- cubic CrIr7 (space group Fm-3m): HSE06 computed band-gap energy 0.00 eV
- hexagonal Sn4C2AsSe (space group P-6m2): r2SCAN formation energy per atom 0.63 eV atom⁻¹
- RuVCoGa (space group F-43m): r2SCAN D_calc 9.203 g cm⁻³, mean distance to the closest neighbouring atom 2.543 Å, unit-cell edge length a 5.873 Å, mean bond length between the V site and its 8 nearest neighbours 2.543 Å
- CO2 (space group Pbcn), at 4 GPa: LDA lowest zone-center optical phonon frequency (negative if imaginary) -72.46 cm^-1
- orthorhombic ScCu3O6 (space group Cmmm), -1.5% uniaxial strain along [010], other dimensions held: v2-sregTM computed band-gap energy 0.00 eV
- orthorhombic CaB4O7 (space group Cmcm), +3.6% biaxial strain in the (001) plane, other dimensions held: r2SCAN E(ε) − E(0) 27.50 meV/atom, mean in-plane normal stress in the tension-positive convention 12.80 GPa
- VMoPt8 (space group P4/m): PBEsol bulk modulus B 290 GPa
- orthorhombic Nb11Ta (space group Cmmm): HSE12s near-Fermi-level density of states (DOS, window half-width ≈ 0.4 eV) 1.232 states/eV per atom
- hexagonal Pd2InTe (space group P-6m2): r2SCAN volume 20.7 A^3/atom
- rhombohedral SnBiSe3 (space group R-3), -1.6% biaxial strain in the (0001) plane: r²SCAN+D3(BJ) E(ε) − E(0) 4.089 meV/atom, mean in-plane normal stress in the tension-positive convention -1.391 GPa
- orthorhombic Ba3GeAlSn2 (space group Imm2): BEEF-vdW formation energy per atom -0.57 eV atom⁻¹
- monoclinic CuAu5 (space group C2/m): r2SCAN near-Fermi-level density of states (DOS, window half-width ≈ 0.2 eV) 0.269 states/eV per atom
- Ba2CrNbO6 (space group Fm-3m), -1.6% uniaxial strain along [111]: HSE06 (remark: not the ground state) computed band-gap energy 3.18 eV
- Pd5Mn2Sb (space group I4/mmm): vdW-DF-cx near-Fermi-level density of states (DOS, window half-width ≈ 0.2 eV) 0.426 states/eV per atom, maximum atom-resolved spin moment 3.883 μB
- triclinic C8H6As2O2Te4 (space group P-1), at 1.5 GPa: rVV10 volume 15.1 A^3/atom
- Na2Li2MoO4 (space group C2/m): HSE06 maximum atom-resolved spin moment 1.264 μB
- RhPd8 (space group I4/mmm), +1.5% biaxial strain in the (001) plane: PET-OMAD-S (machine-learned potential) E(ε) − E(0) 2.464 meV/atom, mean in-plane normal stress in the tension-positive convention 1.787 GPa
- C3I3Sb3 (space group R-3c), at 3 GPa: DD-r²SCANH computed minimum direct band gap 1.509 eV
- cubic Nb3Pd (space group Pm-3n): PBEsol bulk modulus B 202 GPa
- monoclinic PbHfSiO5 (space group C2/c): MS2 harmonic mean of the directional hole effective masses 1.186 m_e
- GaAlSbAs (space group Pmm2): LC-ωPBE onset of the high-absorption region (α ≥ 10/μm) 5.760 eV, optical reflectance for 589 nm light 18.06 %, n(589 nm) 2.478, k (589 nm) 0.000, n(193 nm) 3.650, k (193 nm) 0.387
- cubic Ba2AsTaO6 (space group Fm-3m): MACE-MPA-0 (machine-learned potential) bulk modulus B 140 GPa
- cubic InTlH6 (space group Fm-3m): LDA near-Fermi-level density of states (DOS, window half-width ≈ 0.2 eV) 0.149 states/eV per atom, Hill-averaged shear modulus GH 22.73 GPa, isotropic Young's modulus in the Voigt–Reuss–Hill (VRH) scheme 58.74 GPa, isotropic Poisson ratio (VRH) 0.292, polycrystalline P-wave velocity 4.037 km s⁻¹, speed of sound (shear waves, polycrystal) 2.189 km s⁻¹
- rhombohedral Pt (space group R-3m): HSE06 (remark: doubtful: differences from other cells or methods may come from unequal k-meshes, smearings or other settings) energy relative to the face-centred cubic (fcc) structure 23.42 meV/atom